First-principles data

CaCuSn (Imm2), at the r2SCAN equilibrium geometry, lattice constants ordered a < c < b by r2SCAN + Boltzmann transport with a constant mean free path (remark: this method missed its lab check; so anisotropic that a polycrystal's value can lie far from the mean) -> apparent carrier density from the size of the mean Hall coefficient at 295 K 1.43 ×10²² cm⁻³, Hall mobility at 295 K per nm of mean free path 1.62 cm²/(V s)